First-principles data

Calculations on Li2CuTaS4 [P-42m] with HSE yield a computed least direct gap of 3.67 eV.

With r²SCAN, we obtain for SmAuS$_{2}$ [R$\bar{3}$m, #166] (remark: 4f levels left out) a computed least direct gap of 2.74 eV.